compound; symmetry; case; theory; result
NiMnYGe2; I-4m2, #119; -; DFT-PBEsol; min. optical phonon freq. at Γ (imag. as negative) 94.95 cm^-1
CaMgGa2Al; -; (100) film, about 11 Å thick; HISS; D(E) averaged from about 0.2 eV below to about 0.2 eV above E_F 0.303 states/eV per atom
Au2Rb2SeTe; Amm2, #38; -; SG4; "⟨ε_∞⟩ 4.713; isotropically averaged refractive index n(λ → ∞) 2.171"
RuRhTe4; P21/c; (001) surface, 12.8 Å film; DFT-r2SCAN; surface energy 0.62 J m⁻²